DFT-HSE06 run on VFr2OF5 (I4mm), oxygen-site nitrogen (N(O)), 1-in-4 replacement (remark: doubtful: it includes the strain energy of another functional's geometry) finished: substitution energy = 5.32 eV
mTASK run on NiCu4Al2 (Cm) finished: density of states within about 0.2 eV of the Fermi level = 0.289 states/eV per atom
DFT-PBEsol run on Ta-Mo-Fe compound Ta2MoFe (Fm-3m) finished: lowest optical phonon at the zone centre (negative if imaginary) = 160.7 cm⁻¹
DFT-HSE06 run on BaSrPtSi (barium strontium platinum silicide), thin film exposing the (11-20) face, with a thickness of about 11 Å, orientation given in the ordered crystal's own axes finished: theoretical band gap = 0.00 eV
HISS run on Ti2HfGeO8 (Immm), (010) face, 9.7 Å thin film (remark: doubtful: it includes the strain energy of another functional's geometry) finished: surface energy = 1.23 J/m²
DFT-HSE06 run on Cs3F2Cl (P-3m1), (10-10) face, 15.2 Å thin film finished: mean distance to the nearest neighbour = 2.918 Å, distance between the film's outermost nuclei = 13.95 Å, shortest distance between two atoms = 2.704 Å
SOGGA run on Cu2GeTe3 (Cm), germanium-site niobium (NbGe), 1-in-5 replacement (remark: doubtful: it includes the strain energy of another functional's geometry) finished: substitution energy = 0.64 eV
N12 run on B20 AlPt (P2_13), platinum-site cobalt (CoPt), 1-in-32 replacement (remark: doubtful) finished: density of states within about 0.4 eV of the Fermi level = 0.244 states/eV per atom